DFT results

With r²SCAN+rVV10, we obtain for Re4 supported on trimethylsilylated α-cristobalite SiO2(101) with OSiMe3 and OH surface densities of 2.4 and 2.4 nm⁻², respectively (lowest-energy isomer identified, without surface reaction) (remark: this method missed its lab check; an atom lies within the surface; may include a change of the surface itself; rests on an intact structure that is metastable against reacting with the surface) an energy released per atom when isolated adatoms aggregate into the cluster (positive if exothermic) of 3.17 eV and an energy to remove one atom from the cluster as an isolated adatom of 5.18 eV.